DFT-PBEsol predicts that a (001)-oriented surface of Sc2InN [Cmcm] (slab thickness = 11.2 Å) has an E_vac − EF of 3.39 eV. r²SCAN+SOC gives Sc2AuAl3 [R-3m] a DOS near EF (about ±0.4 eV) of 0.647 states/eV per atom. PET-OMAD-S (machine-learned potential) gives AgCuAu2Sn2 [Cmme] an average volume per atom of 18.8 Å^3/atom. DFT (r2SCAN) predicts that La3ZnAlS7 [P63] has a unit cell dimension a of 10.28 Å and a unit-cell parameter c of 6.114 Å. DFT (r2SCAN) predicts that Al substituting for Si (site 1 of 4) in HfW2TiSi4 [Pm] (1 in 16) has a substitutional energy of 0.60 eV. DFT (r2SCAN) gives TaVCr2W2Mo2 [P-4m2] a DOS near EF (about ±0.4 eV) of 0.521 states/eV per atom and an alloy formation enthalpy from the P-4m2 parent compounds TaVW4Mo2 and TaVCr4Mo2 of 40.27 meV atom⁻¹. GW (G₀W₀@HSE06) gives a Sn-on-Si substitution (Sn_Si) in ZnIn2SiO6 [R-3] (1 out of 4) a calculated widest gap in the density of states around EF of 3.489 eV and a calculated gap between the highest occupied and lowest unoccupied levels of 3.489 eV. rMS-RPBEl gives a Hg-on-Tl substitution (Hg_Tl) (site 1 of 4) in Tl4SiS4 [Cc] (1 out of 16) (remark: doubtful: it includes the strain energy of another functional's geometry) a substitutional energy of 1.29 eV. GAM predicts that an In substitutional (In_W) (12-fold site) in A15 wolfram (1 out of 32) has a DOS near EF (about ±0.4 eV) of 0.501 states/eV per atom. MS-B86bl gives the (010) surface of Au2Ag3 [Immm] (4.1 Å film) a DOS near EF (about ±0.2 eV) of 0.334 states/eV per atom. hybrid DFT (HSE06) predicts that a Pt-on-Pd substitution (Pt_Pd) (site 2 of 3) in Zr3Pd4 [R-3] (1 out of 16) has a DOS near EF (about ±0.4 eV) of 0.508 states/eV per atom. hybrid DFT (HSE06) gives a neutral C-site vacancy (V_C) (next to 2 Hf and 4 Nb) in HfNb5C4 [P-1] (cell size N_atoms = 30) a DOS near EF (about ±0.4 eV) of 0.369 states/eV per atom. r²SCAN+D3(BJ)-ATM gives a sheet of CuF3 an E_vac − E_VBM of 10.17 eV. optPBE-vdW gives Sc3RuPt2 [P4/mmm] a DOS near EF (about ±0.2 eV) of 0.398 states/eV per atom. DFT (r2SCAN) gives a (010)-oriented surface of Sc2PtSn [P21/m] (slab thickness = 8.8 Å) an E_vac − EF of 3.79 eV. DFT-PBEsol gives Pt3Ir2Al [Cmmm] a heat of formation of -0.26 eV atom⁻¹. MS-B86bl predicts that Sc5Si2Sb [Fmmm] has a DOS near EF (about ±0.4 eV) of 1.105 states/eV per atom. hybrid DFT (HSE06) gives a Tl-on-Sn substitution (Tl_Sn) (next to 2 Ge, 1 Si and 1 Sn) in Sn3Ge3Si2 [Pm] (1 out of 12) a DOS near EF (about ±0.4 eV) of 0.127 states/eV per atom. DFT-PBEsol gives a neutral native N interstitial (N_i) in Zr4BN2 [P21/m] (vs. pure elements, 28 atoms/cell) (remark: doubtful: it relaxed to a cell whose proportions differ from the given one's by over 8%) a ΔEf of -2.71 eV. DFT (r2SCAN) gives B substituting for Cu in SrCu2O2 [I41/amd] (1 in 12) a substitutional energy of -0.48 eV. DFT-PBEsol predicts that neutral Mn on the Ge site (Mn_Ge) in a sheet of Mn2GeI6 (cell size N_atoms = 36) (remark: not the ground state) has a total spin moment per cell of 45 Bohr magnetons and a max. atomic spin moment ms of 4.512 Bohr magnetons. hybrid DFT (HSE06) predicts that a (101)-oriented surface of MoSi2-type Au2Al (slab thickness = 15.6 Å) has an E_vac − EF of 4.72 eV. DFT (LDA) predicts that the (110) surface of BaCaAu2 [Fm-3m] (5.3 Å film) (remark: doubtful) has a DOS near EF (about ±0.2 eV) of 0.602 states/eV per atom. BEEF-vdW gives Fe substituting for Mo in V3W3Mo [P-1] (1 in 4) a DOS near EF (about ±0.4 eV) of 0.714 states/eV per atom.